First-principles data

[r²SCAN+rVV10] RbSe6 (C2/c): mean Bader basin volume (Rb) = 25.4 Å³, mean Bader basin volume (Se) = 29.2 Å³
[r²SCAN+rVV10] orthorhombic HfRb2SeS2 (Cmcm): mean Bader basin volume (Rb) = 29.0 Å³, mean Bader basin volume (Hf) = 13.9 Å³, mean Bader basin volume (Se) = 47.4 Å³, mean Bader basin volume (S) = 32.8 Å³